* monoclinic SbSe6Te2 (C2/m): vdW-DF-cx calculated isolated monolayer bandgap 0.00 eV
* Nb3GaN (Cmcm): r²SCAN bulk modulus 220 GPa
* orthorhombic AlCNSi (Pmn21): DD-RSH-CAM calculated E_g^dir − E_g (DD-RSH-CAM) 0.77 eV
* monoclinic CuPtTb2 (P21/m): r²SCAN Drude plasma frequency calculated with r2SCAN 3.89 eV, line resistivity at 8 nm linewidth and 300 K (square cross-section, r2SCAN) 32.0 μΩ·cm, r2SCAN electron-phonon resistivity at 77 K in the Ziman approximation 5.42 μΩ·cm, electron transport lifetime τ_tr at 300 K (Drude model, r2SCAN) 12.3 fs, phonon-limited temperature coefficient of resistivity α (r2SCAN, 300 K) 0.345 % per K, resistivity anisotropy ρ_max/ρ_min 2.16
* popovite (As2Cu5O10): HSE06, on the structure from r²SCAN+U, of the electrons alone, at long wavelengths birefringence 0.174, refractive index 1.976
* monoclinic Cd3O6Te (P21/c): r²SCAN modulus of rigidity 52 GPa, Young's modulus (Y) 139 GPa
* SrAl9ZrO15(BO3) (P63): r²SCAN average volume per atom 9.4 Å^3/atom
* AgZnInSe3 (Cm): HSE06 with spin-orbit coupling where it matters, averaged at 300 K, over all directions direction-averaged hole mass from HSE06 0.60 m₀
* monoclinic AgInMg2S4(31-3) surface (Cm): r²SCAN E_surf 0.56 J/m^2
* rhombohedral Na5Sn2 (R-3m): rev-vdW-DF2 magnetic moment 0.00 Bohr magnetons per atom
* Ga2TeS2 (I41md): an independent-particle absorption spectrum (r²SCAN, shifted to HSE06's gap) calculated offset of the absorption edge above E_g 0.15 eV, birefringence Δn at 589 nm 0.009, optical constant n at 589 nm 2.61
* monoclinic AlInTe4Zn (P2/m): HSE06, with r²SCAN's spin-orbit correction calculated bandgap of the photodiode absorber 0.97 eV
* rhombohedral B2BaO6Zr (R-3c): G0W0 with the Bethe-Salpeter equation (from r²SCAN) calculated optical band gap (G0W0-BSE) 6.02 eV, G0W0-BSE energy of the first direct exciton 6.02 eV, calculated binding energy of the exciton associated with the optical gap 1.13 eV
* orthorhombic Cs2Te2 (Pbam): r²SCAN ΔH_f -1.08 eV per atom
* orthorhombic Be2MgTe3 (Cmc21): r²SCAN+rVV10 density ρ 4.57 g/cc, energy relative to competing phases 33 meV atom⁻¹, cohesive energy (E_coh) 3.45 eV per atom
* ZrPd2 (Immm): r²SCAN+rVV10, from the optical spectrum intraband plasma energy ħω_p 4.57 eV